Simulation summary

According to PBEsol+DMFT, a neutral Ti vacancy (site 3 of 4) in Ti₆NbZrSi₈ (P2/m) (supercell of 32 atoms) has a largest local d moment surviving at long times in the paramagnet of 0.149 Bohr magnetons and a largest instantaneous d-electron local moment of 1.697 Bohr magnetons.